Computed values

We ran harmonic transition-state theory on RPBE//rev-vdW-DF2 on the surface reaction CNH₂_ads → NH₂_ads + C_ads over Ru(101̄5) and found that its log10 of the forward rate coefficient in s⁻¹ at 200 °C is 3.6, its log10 of the forward rate coefficient in s⁻¹ at 300 °C is 5.4, its log10 of the forward rate coefficient in s⁻¹ at 400 °C is 6.6 and its 300 °C reverse rate constant per site at unit coverages, log10(k/s⁻¹) is -1.9.